| formula | case | theory | remark | integral reaction energy at this coverage, averaged from zero coverage [eV] |
|---|---|---|---|---|
| initially unpassivated 4H-SiC(11-20) with 22.4 nm⁻² adsorbed O | reaction H2O(g) → O(surface) + H2(g), 1.07 nm² supercell | r²SCAN+rVV10 | this method missed its lab check on metals; a lower structure may exist; a rebuilt layer, which a real surface needn't reach | -1.16 |